crystal & space group & theory & result \\
\hline
HTeO3 & Pna21 & r²SCAN+rVV10 & mean Bader basin volume (H) 1.6 Å³; mean Bader basin volume (Te) 12.3 Å³; mean Bader basin volume (O) 14.3 Å³ \\
triclinic Bi$_{2}$MnNa$_{3}$Se$_{6}$ & #2 & r²SCAN+rVV10 & mean Bader basin volume (Na) 9.7 Å³; mean Bader basin volume (Bi) 23.2 Å³; mean Bader basin volume (Mn) 11.9 Å³; mean Bader basin volume (Se) 35.0 Å³ \\
rhombohedral I$_{6}$InLi$_{2}$Sb & #148 & r²SCAN+rVV10 & mean Bader basin volume (Li) 4.3 Å³; mean Bader basin volume (In) 31.2 Å³; mean Bader basin volume (Sb) 23.0 Å³; mean Bader basin volume (I) 50.5 Å³ \\
monoclinic Al$_{3}$AmCaO$_{7}$ & #4 & DFT-r2SCAN & mean Bader basin volume (Ca) 12.7 Å³; mean Bader basin volume (Al) 3.5 Å³; mean Bader basin volume (Am) 17.8 Å³; mean Bader basin volume (O) 16.1 Å³ \\